Simulation summary

ordered Hf0.5Zr0.5O2 (Pc, #7), N substituting for O, O site, CN = 2 Hf + 2 Zr, ⟨d⟩ = 2.19 Å, M = 1 μB (q = +6) and 0 μB (q = +5)
functional: r²SCAN
remark: it has rearranged away from the named sites; one charge is never the lowest (negative U); an unsure charge correction; one charge would lose its carrier to a band; a lower structure may be missing; such values missed their lab check
relaxation energy (charge +6, from the geometry of charge +5): 0.41 eV
Huang Rhys factor (charge +6, from the geometry of charge +5): 9.5
effective phonon energy (charge +6, along the +6/+5 configuration coordinate): 21 meV
relaxation energy (charge +5, from the geometry of charge +6): 0.99 eV
Huang Rhys factor (charge +5, from the geometry of charge +6): 28
effective phonon energy (charge +5, along the +6/+5 configuration coordinate): 28 meV

Ru(0001) with 1 ML of H in fcc sites, C atom (in a molecule with no bond to the surface; bonded to 2 H and 2 C; one of 2 alike) of intact adsorbed Ru(EtCp)2, θ = 0.99 nm⁻²
functional: PBEsol ΔSCF on r2SCAN+rVV10 geometries
remark: not checked against measurements
core-level C 1s binding-energy shift (relative to C bonded to 2 H and 2 C in gaseous Ru(EtCp)2, after adding the adsorbate-free surface's work function): -0.99 eV

clean Ge(100)-p(2×2) with buckled dimers, band of the antisymmetric N-C stretch of CH3 bonded to N (mixed with the rock of CH3 bonded to N; the lower in wavenumber of 2 such; one mode per cell) at the reacting site after the step Hf(NMe2)4 → Hf(NMe2)3* + NMe2*, simulation cell of 1.3 nm²
functional: rev-vdW-DF2
remark: not checked against measurements; the product may have lower forms
infrared intensity (per cell, field normal to the surface): 1.1 km/mol

HCOOH(ads) on N(CH3)2-precovered Mo(321) with a N(CH3)2 areal density of 3.6 × 10^14 cm⁻², A = 1.11 nm²
functional: optB88-vdW//rev-vdW-DF2
remark: the same calculation in rev-vdW-DF2 missed its lab check on clean surfaces
adsorption energy (negative if bound): -1.53 eV
change in adsorption energy from the clean surface (positive if weaker): 0.23 eV

alpha-alumina (R-3c, #167), Ga substituting for Al next to a native O interstitial, charge -1, spin 1/2, about C1 symmetry, nucleus: Al with 6 O at 1.84 to 2.04 Å, 2.73 Å from the atom with the most spin
functional: HSE
remark: this charge is never the stable one; the isotropic part lacks core polarization
principal ²⁷Al hyperfine value (smallest in size): -10.1 MHz
principal ²⁷Al hyperfine value (middle in size): -12.0 MHz
principal ²⁷Al hyperfine value (largest in size): -12.6 MHz

magnesium oxide, N substituting for O, total magnetic moment 2 μB for q = +1 and 1 μB for q = 0
functional: HSE
mass-weighted displacement ΔQ between the charge states (+1/0): 1.37 amu^½ Å
largest displacement of an atom between the charge states (+1/0): 0.11 Å

4H-silicon carbide, Be substituting for Si next to Ti substituting for Si, 4H polytype, charge 0, spin 1, on the hexagonal site of Si and the quasi-cubic site of Si, about Cs symmetry, nucleus: C with 1 Be at 1.79 Å and 3 Si at 1.87 to 1.88 Å, 3.16 Å from the atom with the most spin
functional: HSE
isotropic ¹³C hyperfine coupling a: 5.77 MHz
axial ¹³C hyperfine coupling b (A∥ = a + 2b): 2.96 MHz
net spin on the atom (in its Voronoi cell): 0.071 electrons
net s spin on the atom (in its PAW sphere): 0.003 electrons
net p spin on the atom (in its PAW sphere): 0.042 electrons

α-cristobalite SiO2(101) surface with 4.9 single silanol groups per nm², band of the O-H stretch of OH bonded to Hf (the highest in wavenumber of 3 such; one mode per cell) at the reacting site before the step Hf-O-H* + Hf(NMe2)4 → Hf-O-Hf(NMe2)3* + HNMe2 (earlier: HfCl4 binds at O-H and loses Cl as HCl, then H2O replaces the grafted group's Cl with OH, releasing HCl (three times)), simulation cell of 1.6 nm²
functional: r2SCAN+rVV10
remark: not checked against measurements
infrared intensity (per cell, field normal to the surface): 100 km/mol

RhAl (Pm-3m), in tension along [111], other stresses relaxed
functional: r²SCAN
remark: past the first instability in r2SCAN
volume change (at 17.5% tensile strain): 7.8 %
volume change (at 20% tensile strain): 8.8 %
volume change (at 22.5% tensile strain): 9.8 %
volume change (at 25% tensile strain): 10.8 %
volume change (at 27.5% tensile strain): 11.8 %
volume change (at 30% tensile strain): 12.7 %

the gas-phase ligand exchange PtH(CH3)(CO)2 + BH3 → PtH2(CO)2 + BH2CH3
functional: transition-state theory with Eckart tunneling on ωB97M-V//ωB97X-D3(BJ)
remark: not checked against measurements; overstated, as the saddle lies below the reactants
log10 of the reaction probability per collision (100 °C, high-pressure limit): -5.1
log10 of the reaction probability per collision (200 °C, high-pressure limit): -5.0
log10 of the reaction probability per collision (300 °C, high-pressure limit): -4.9
log10 of the reaction probability per collision (400 °C, high-pressure limit): -4.8

bare Ga2O3(010) in its β phase, ordered monolayer of C6H6O (R-OH → RO* + H*, R = phenyl, H* on a surface anion), molecular coverage 1.46 nm⁻², 1 per periodic cell
functional: rev-vdW-DF2
remark: this kind of calculation missed its lab check; such tilts were far too large; includes a rearrangement of the surface
tilt of the tails from the surface normal: 43 degrees

a-Ga-Zn-O (cation ratio Ga:Zn = 1:5), O atom (bonded to 1 Ga and 2 Zn; 3.42 Å from the defect) at an O vacancy with one H 2.8 Å away (charge -1; as H on metal; the missing O was bonded to 1 Ga and 2 Zn; the metals nearest to the vacant site are Zn at 1.5 Å, Ga at 1.6 Å, Zn at 1.9 Å, Zn at 3.2 Å and Zn at 3.5 Å)
functional: HSE06 on r2SCAN geometries
remark: such values missed their lab check; a learned potential made the glass; metals trap two of the electrons, and in HSE06 such forms are almost never as stable as charge +1
quadrupole coupling C_Q of ¹⁷O: 4.31 MHz

Sb-doped MgZnO2 (Pmc2₁), 6.25% Sb_Mg, 1.3×10²¹ cm⁻³, ordered alloy, periodic neutral dopants, undoped r2SCAN lattice parameters, site sym. m, w/o SOC
functional: r²SCAN
remark: the same calculation in HSE06 missed its lab check; another form is close in energy, and other methods may prefer it; the mass is rough, as the band is strongly mixed
optical effective mass of the electrons: 0.689 m_e
unscreened plasma energy: 1.63 eV

an O vacancy near the interface of amorphous La2O3 on amorphous SiO2, 3.3 Å into the amorphous SiO2 from interface 2, at a site bonded to 2 Si
functional: HISS
remark: one site in one model; a metastable level in HSE06; the same calculation in HSE06 missed its lab check
transition level above valence band of amorphous La2O3 (+1/0): 1.08 eV

substitutional F_O in an a-HfO2/a-SiO2 stack between TiN(001) electrodes with an O excess of 1.7 nm⁻², 9.0 Å from the electrode's outer plane at interface 2 (with the amorphous SiO2) and 1.8 Å from the boundary between the oxides, in the amorphous SiO2, at a site bonded to 2 Si, 8.6×10¹³ per cm²
functional: r²SCAN
remark: one site in one model
charge state at the electrode's Fermi level: 1 e
number of Bader electrons that the electrode gains from the defect: 0.44
Bader charge of the F atom: -0.88 e
length of the F atom's shortest bond, to Si: 1.640 Å

(0001) slab in vacuum with 7 cation layers cleaved from bulk wurtzite ZnO (space group P6_3mc), 2×2 cell of 36 Å², terminated by 2 OH⁻ (positive face) and 2 H⁺ (negative face), with 1 Zn replaced by Be in the surface cation layer at the negative face
functional: one-shot HSE06 on r2SCAN+rVV10 orbitals and geometries
remark: not checked against measurements
solution energy (taking up wurtzite BeO and giving off wurtzite ZnO): 0.364 eV per Be

rutile TiO2 (P42/mnm), W on Ti's site, net spin 1 μB at charge +1 and 2 μB at charge 0
functional: HSE
remark: depends on the cell's size; from an extrapolated curve; such barriers missed their lab check, and real ones can be far lower
classical capture barrier from the configuration-coordinate curves (electron capture at charge +1): 0.10 eV
Marcus capture barrier (electron capture at charge +1): 0.11 eV

(100) HfF4 surface, ligand transfer F* + Sn(CH3)4 → CH3* + SnF(CH3)3, which hands CH3 to a top Hf atom (originally bonded to 6 F), cell area 1.52 nm²
functional: ωB97M-V//r2SCAN+rVV10
remark: not checked against measurements
adsorption energy before reaction (negative if bound): -0.55 eV
reaction energy (from the separated reactants to the separated products): 1.17 eV
reaction energy (from the separated reactants to the adsorbed products, before desorption): -0.66 eV
desorption energy of the gaseous product: 1.83 eV

AlN(0001) after 1.0 HF per nm² adsorb on a surface having three Al–OH and one Al–H2O per four top-layer Al atoms, removal of one surface atom as NH3(g), cell area 1.00 nm²
functional: RPBE//r2SCAN+rVV10
remark: not checked against measurements; a rebuilt layer, which a real surface needn't reach; an upper bound; the polar slab has an unscreened field; the starting surface has a lower form
removal energy (at the easiest site found, with any ligands taken from the surface): 0.56 eV

near-interface V_Si at SiO2/relaxed Si0.75Ge0.25(001), 1.2 Å into the Si0.75Ge0.25 from interface 1, at a site bonded to 1 Ge + 1 O + 2 Si
functional: r²SCAN
remark: one site in one model; includes a wider rearrangement of the stack; the carrier is trapped on other atoms nearby; its rebonding leaves an atom further out short of a bond; not converged with the cell's size; the same calculation in HSE06 missed its lab check
effective correlation energy U (charge 0): 0.76 eV

TaF5 + CH3C(O)OH → Ta(CH3C(O)O)F4 + HF (protonolysis, gas phase)
functional: ωB97X-D3(BJ)
Ta-O distance (new bond in the first product): 2.14 Å
Ta-O Mayer bond order (new bond in the first product): 1.19
Hirshfeld charge on the Ta in the first product: 0.93 e
H-F distance (new bond in the second product): 0.93 Å
H-F Mayer bond order (new bond in the second product): 0.97

Si(100)-(2×1) with every dimer capped by one OH and one H, the OH groups aligned on one side of the row, S atom (in F2S, which has no bond to the surface; bonded to 2 F; accepting an H bond from O) of reacted SF4 (split into F2S (with no bond to the surface) and 2 × F (on Si)), θ = 0.85 nm⁻²
functional: r2SCAN ΔSCF on r2SCAN+rVV10 geometries
remark: its lab check passed, but had no case like this; the surface is metastable, as it has a lower form; other products may be lower; less sure, as electrons probably drifted into a level that the hole pulls down; a charge-transfer final state, so the main line may lie higher
core-level S 2p3/2 binding energy (from the vacuum level of the adsorbate-free surface, calibrated to one measured line): 170.40 eV

reaction SiH2I2* → SiH2I* + I* on Co/Si-terminated CoSi(100) precovered with 1.9 (EtCp) per nm², A = 1.56 nm²
functional: r2SCAN+rVV10//rev-vdW-DF2
remark: the same calculation in rev-vdW-DF2 missed its lab check on clean surfaces' barriers; the barrier may be too low, as DFT didn't follow the whole path; the slab's lower magnetic state isn't used
reverse activation barrier from the separately adsorbed products: 1.73 eV
energy of the transition state relative to the gas-phase reactant: -1.74 eV

the gas-phase ligand exchange ZrHF3 + SiH4 → ZrH2F2 + SiH3F
functional: r2SCAN-D4//ωB97X-D3(BJ)
remark: not checked against measurements
reaction enthalpy at 298 K: 115.9 kJ/mol

reaction Rh(MeCp)(chd)* → Rh(cyclo[CH2CHCHCHCHCH])(MeCp)* + H* on Rh(211) precovered with 7.9 NH per nm², 1.78 nm² cell, chd: 1,3-cyclohexadiene
functional: harmonic transition-state theory on r2SCAN+rVV10//rev-vdW-DF2
remark: the same calculation in rev-vdW-DF2 missed its lab check on clean surfaces' barriers; the barrier may be too low, as DFT didn't follow the whole path; the slab's lower magnetic state isn't used; may be too fast, as any rise to the separated fragments isn't counted
log10 of the forward rate constant in s⁻¹ (200 °C): -4.7
log10 of the forward rate constant in s⁻¹ (300 °C): -2.1
log10 of the forward rate constant in s⁻¹ (400 °C): -0.3
log10 of the reaction probability per collision from the gas (300 °C, if the layer doesn't block it): -9.3

cubic tantalum (Im-3m, #229), Sb randomly substituted for Ta, 12.0 for every 100 atomic sites of the perfect crystal
functional: GGA-PBEsol
typical distance from Sb to the nearest Sb: 3.35 Å
typical distance from Sb to the nearest Ta: 2.82 Å
typical distance from Ta to the nearest Ta: 2.79 Å

a-In-Zn-O (cation ratio In:Zn = 1:3), Zn atom (bonded to 4 O; 3.33 Å from the defect) at interstitial H (charge -1; as a hydroxyl; nearest metals Zn at 2.5 Å, In at 2.5 Å, Zn at 2.6 Å, In at 2.7 Å and Zn at 2.7 Å)
functional: LAK on r2SCAN geometries
remark: such values missed their lab check; a learned potential made the glass; it may ionize in a larger cell; metals trap two of the electrons, and in HSE06 such forms are almost never as stable as charge +1
quadrupole coupling C_Q of ⁶⁷Zn: 20.4 MHz

bare monoclinic HfO2(001), surface O atom (bonded to Hf, and to W of the adsorbate; 1.1 Å above the adsorbate-free surface's top heavy atom) beside intact adsorbed WF6, coverage 0.95 per nm²
functional: HSE06 ΔSCF on r2SCAN+rVV10 geometries
remark: its lab check passed, but had no case like this; the surface is metastable, as it has a lower form; at best metastable, as a reacted form is lower; a bond of the surface opens; less sure, as electrons probably drifted into a level that the hole pulls down
core-level O 1s binding energy (from the vacuum level of the adsorbate-free surface, calibrated to one measured line): 538.12 eV
core-level O 1s binding-energy shift (relative to the substrate's own line): 2.08 eV

Si–O bond cleavage by aqueous H2F3⁻ in the low-k organosilicate cluster model Si(CH3)2(OH)-OSi(OH)3, 3 additional explicit H₂O, etchant at 1 mol L⁻¹, associative reaction path
functional: ωB97M-V/SMD//B3LYP-D4
remark: this method missed its lab check
Gibbs energy barrier at 25 °C (largest rise from the reactants or any minimum reached first): 65.1 kJ/mol
log10 of the Eyring rate per bond in s⁻¹ (25 °C, 1 mol/L of etchant): 1.4
log10 of the second-order Eyring rate constant per bond in L mol⁻¹ s⁻¹ (25 °C, dilute limit): 1.8

first transition state in the aqueous cleavage of the Si-Si bond of SiH3-SiH3 (a cluster model of silicon) by F⁻, 6 further explicit waters, etchant at 1 mol/L, associative path; at this point: Si-F forms
functional: B3LYP-D4/C-PCM
Si-Si distance (bond to the leaving group): 2.335 Å
magnitude of the imaginary frequency: 67 cm-1
Si-F distance (forming bond): 2.355 Å
angle between the forming bond and the bond to the leaving group: 74 degrees

zinc-blende CdTe (F-43m), In on Cd's site next to a vacancy of Cd, charge -1, atom: In with 4 Te at 2.77 to 2.85 Å, part of the defect
functional: r2SCAN ΔSCF
remark: such values missed their lab check, which had only other elements
core-level In 3d binding-energy shift (relative to In on Cd's site at charge +1): -0.60 eV
initial-state part of the In 3d shift (relative to In on Cd's site at charge +1): -0.60 eV
final-state (screening) part of the In 3d shift (relative to In on Cd's site at charge +1): 0.00 eV

amorphous indium gallium zinc oxide with an atomic ratio of In:Ga:Zn = 1:1:4, Zn atom (neighbours O at 1.92, 1.95, 1.99 and 2.12 Å; nearest metal Ga at 2.87 Å; 2.28 Å from the defect) at an O vacancy with one H 2.2 Å away (charge 0; as H on metal; the missing O was bonded to 4 Zn; the metals nearest to the vacant site are Zn at 1.5 Å, Zn at 2.3 Å, Zn at 2.9 Å, Zn at 3.1 Å and Zn at 3.2 Å)
functional: HSE06 on r2SCAN geometries
remark: a learned potential made the glass; it may ionize in a larger cell; this form is never the stable one in HSE06
net s spin on the atom (in its PAW sphere): 0.004 electrons
net p spin on the atom (in its PAW sphere): 0.005 electrons
net d spin on the atom (in its PAW sphere): 0.006 electrons